Calculated properties

* In-Ga-Zn oxide (amorphous, 1:1:4 metal atomic ratio), O atom (neighbours Ga at 1.90 Å (which has 3 O), In at 2.10 Å (4 O), In at 2.20 Å (6 O), Zn at 2.24 Å (4 O); 2.75 Å from the defect) at an O vacancy (charge +1; the missing O was bonded to 1 In, 1 Ga and 1 Zn; nearest metals Ga at 1.7 Å, In at 2.1 Å, Zn at 2.4 Å, In at 3.5 Å and In at 3.5 Å): r2SCAN meta-GGA (remark: a learned potential made the glass; it may ionize in a larger cell; this form is never the stable one in HSE06) site-projected s spin magnetisation (PAW sphere) 0.006 electrons, on-site p spin magnetisation within the PAW radius 0.037 electrons
* H interstitial near the interface of SiO2 and Si0.75Ge0.25(110) strained to Si, 0.1 Å into the Si0.75Ge0.25 from interface 2, bonded to 2 Si at charge +1, bonded to 1 Si at charge -1: TASK (remark: one site in one model; its depth differs with its charge; the same calculation in HSE06 missed its lab check) effective electron correlation energy, U_eff, of the defect in charge state 0 -0.39 eV
* hexacoordinate site on the (100) face of ScF3, reaction Sc* + F* + SiCl4(g) → ScCl* + SiFCl3(g) at a top Sc atom (originally bonded to 6 F), 1.62 nm² cell: r2SCAN+rVV10 (remark: not checked against measurements) ΔE_rxn for the ligand-uptake step -0.50 eV
* clean C54-TiSi2(001), reaction Ru(dmbd)(CO)3 → C9H9O3Ru* + H* (by C-H scission; Ru(dmbd)(CO)3 = tricarbonyl(2,3-dimethylbutadiene)ruthenium), 1.57 nm² cell, gas at 10 Pa: transition-state theory on optB88-vdW//r2SCAN+rVV10 (remark: r2SCAN+rVV10 missed its lab check on sticking probabilities; assumes that the H is carried off; other bonds change too; the slab has a lower form) log10 of the net rate per site in s⁻¹ at 150 °C, ignoring competing reactions -0.2, log10 of the net rate per site in s⁻¹ at 250 °C, ignoring competing reactions 2.0, log10 of the net rate per site in s⁻¹ at 350 °C, ignoring competing reactions 3.4, log10 of the net rate per site in s⁻¹ at 450 °C, ignoring competing reactions 4.0
* deposition of solid Ru from gaseous Ru(PF3)5 and H2 by Ru(PF3)5 + 15 H2 → Ru + 5 PH3 + 15 HF, with all other species gaseous: CCSD(T) with measured sublimation enthalpies ΔH(298 K) of reaction 9.10 eV
* Mo (311) [#229], unreconstructed, vicinal to (211): DFT (PBEsol) (remark: not checked against measurements) γ_surf 3.5 J/m^2; vs experiment: Mo (Im-3m): mean surface energy 1.96 J/m² (solid-vapor, at the melting point)
* polar orthorhombic Hf0.5Zr0.5O2 (space group 29) with cation-site Ca at 9.38% and compensating O vacancies on 4.69% of the O sublattice, stress-free, one quasi-random Zr15Hf14Ca3O61 cell, uniform polarization reversal with the polar and spacer layers swapping roles: r2SCAN+rVV10 (remark: a more distorted form of the stress-free polar phase is lower; includes an atom's hop to another site) volume per cation site (TS) 33.84 Å3, calculated energy gap (at the transition state) 4.3 eV
* amorphous In-Ga-Zn oxide (In:Ga:Zn = 3:1:2), O atom (bonded to 1 In, 1 Ga and 2 Zn; 3.65 Å from the defect) at interstitial H (charge -1; as a hydroxyl; nearest metals Ga at 2.3 Å, In at 2.7 Å, In at 2.7 Å, Zn at 3.1 Å and In at 3.2 Å): r2SCAN meta-GGA (remark: such values missed their lab check; a learned potential made the glass; metals trap two of the electrons, and in HSE06 such forms are almost never as stable as charge +1; includes a lasting rearrangement of the glass) ¹⁷O quadrupolar coupling constant C_Q 2.38 MHz, quadrupole asymmetry parameter η 0.72
* a stack of pseudomorphic AlAs on GaAs(001), interface 2: HISS (remark: not checked against measurements) conduction band offset (CBM of AlAs less that of GaAs) 0.09 eV
* gas-phase dissociative electron attachment e⁻ + Ir(MeCp)(CO) → Ir(CO) + MeCp⁻: r2SCAN-D4//ωB97X-D3(BJ) (remark: not checked against measurements; a ground state's spin is unsure) 0 K thermochemical limit for the reaction 1.71 eV
* amorphous InGaZnO4 of low density (4.75 g/cm³), Ga atom (bonded to 4 O; 3.59 Å from the defect) at an O vacancy holding two H (charge +2; as one H on metal and a hydroxyl; the missing O was bonded to 2 In, 1 Ga and 1 Zn; nearest metals Ga at 1.9 Å, In at 2.2 Å, In at 2.6 Å, Zn at 2.6 Å and Zn at 3.5 Å): r2SCAN meta-GGA (remark: not checked against measurements; a learned potential made the glass; without the cell's charged background, about 0.2 eV higher per unit of positive charge; with the core hole its sign may differ) Ga 1s binding energy shift in the initial-state approximation, relative to the Ga mean in the pristine film 0.15 eV, initial-state Ga 1s core-level shift (CLS) from the same atom's binding energy in the pristine structure 0.12 eV
* formation of acac* and O* from CH3C(O)2CHC(CH3)O* on the (211) surface of Ir, acac: acetylacetonate: rev-vdW-DF2 (remark: this method missed its lab check) activation energy from the adsorbed reactant 0.28 eV
* a-SiO2 (4.1 OH/nm²), MoO2Cl2 adsorbed on a full inhibitor layer of methanesulfonic acid (bound by MeSO3H + OH* → CH3SO3* + H2O; 3.4 per nm²), less one molecule per cell,, 1.45 nm² cell: r2SCAN+rVV10 (remark: one patch of a glass that a learned potential made; the slab has a lower form) closest Mo···O contact, Mo of the molecule to O of an inhibitor 3.03 Å, z(Mo, precursor) − z(top heavy atom, undisturbed layer) -0.4 Å, q_Bader of the adsorbed molecule 0.00 e
* polar o-phase (Pca21) ZrO2 (011) film with 8 layers of metal ions and vacuum on both sides, polar axis c, with 3 NH3 taken up on each face per 38 Å² cell: one-shot HSE06 on r2SCAN+rVV10 orbitals and geometries (remark: not checked against measurements; includes the effect of the field from its faces' net charge; it may have no barrier to the lower form; only metastable) slab energy in excess of the bulk crystal and free NH3 at 0 K, divided by the total area of both surfaces 0.545 J/m^2, formation energy relative to monoclinic P21/c bulk and gas-phase NH3 at 0 K 223.3 meV per cation
* gas-phase reaction Hf(OMe)4 + H2O → Hf(OH)(OMe)3 + MeOH: transition-state theory on CCSD(T)//PBE0-D3(BJ) (remark: not checked against measurements; the saddle lies below the separated products; the reactants first form a complex; the barrier from the reactants' complex may be much higher) log10 of the pseudo-first-order rate constant in s⁻¹ at 100 Pa of co-reactant and 200 °C 3.4, log10 of the pseudo-first-order rate constant in s⁻¹ at 100 Pa of co-reactant and 300 °C 3.4, log10 of the pseudo-first-order rate constant in s⁻¹ at 100 Pa of co-reactant and 400 °C 3.5
* superlattice of alternating (111) layers of rock-salt MgO and BeO, 1 and 1 cation planes in turn, stress-free, space group R32: HSE06 on r2SCAN+rVV10 geometries (remark: not checked against measurements; the rock-salt cell is probably only metastable; the structure is a saddle, not a minimum) calculated energy gap 7.3 eV